Calculations on InGaS3 in R3c with PET-OMAD-S (machine-learned potential) yield a ΔEf of -0.55 eV/atom.
With PBEsol, we obtain for the point defect Sn_Sb (site 3 of 3) in Ga2Al2PSb3 in Pm (dopant: Sn, 16.7%) a lattice parameter along the a axis of 7.000 Å, a cell length b of 4.119 Å, a unit-cell edge length c of 7.361 Å, a ⟨d⟩ from the doped site to its 4 NNs of 2.636 Å and a volume change per atom of -0.365 %.